* Mn3CrTe4 (P-3m1): r2SCAN+SOC MAE density -0.67 MJ/m³, anisotropy energy E_ani -0.20 meV per magnetic atom, spin contribution to the magnetization 0.06 T
* NbV2Co9 (P4/mmm): DFT-r2SCAN shortest V–Co bond length 2.44 Å, minimum Co–Co interatomic distance 2.47 Å, shortest Nb–Co bond length 2.53 Å
* Sr2ScMoO6 (P-1): r2SCAN+U net magnetization 0.00 μ_B/atom
* Ti2Ni2Ir2ZnAl (P-4m2): DFT-r2SCAN shortest Ir–Al bond length 2.59 Å, shortest Ti–Ir bond length 2.59 Å, shortest Ni–Zn bond length 2.61 Å, shortest Ti–Ni bond length 2.61 Å